Computed values

Q: What does r²SCAN give for MgAlB4 [Immm]?
A: The phonon-limited resistivity at 300 K is 4.1 μΩ cm.

Q: What does PBEsol give for Zr₆AuGa [Pm3̄]?
A: The phonon-limited resistivity at 300 K is 45.1 μΩ cm.

Q: What does r²SCAN give for Zr₃Mo₃N₄ [R32]?
A: The phonon-limited resistivity at 300 K is 78.6 μΩ cm.

Q: What does r²SCAN give for CaScTaCu₂ [I4̄m2]?
A: The phonon-limited resistivity at 300 K is 163.0 μΩ cm.

Q: What does r²SCAN give for CoAuIn₃ [P3m1]?
A: The phonon-limited resistivity at 300 K is 11.5 μΩ cm.

Task: estimate the r²SCAN result for PtCd₂ [Cmcm].
Answer: phonon-limited resistivity at 300 K 7.9 μΩ cm

Task: estimate the r²SCAN result for YPtAg [Cmcm].
Answer: phonon-limited resistivity at 300 K 15.4 μΩ cm

Q: What does PBEsol give for AgCu₂Al₂ [Cm]?
A: The phonon-limited resistivity at 300 K is 8.9 μΩ cm.

Q: What does PBEsol give for ZrZnGa [F-43m] (on the lattice of ZrCuGa)?
A: The phonon-limited resistivity at 300 K is 58.5 μΩ cm.

Q: What does r²SCAN give for Ti2HfMo2 [R-3m]?
A: The phonon-limited resistivity at 300 K is 57.8 μΩ cm.

Q: What does PBEsol give for Sc₂ZrRu₃Si₃ [Amm2]?
A: The phonon-limited resistivity at 300 K is 43.7 μΩ cm.

Task: estimate the PBEsol result for Ta₂ZnC [R3̄m].
Answer: phonon-limited resistivity at 300 K 30.3 μΩ cm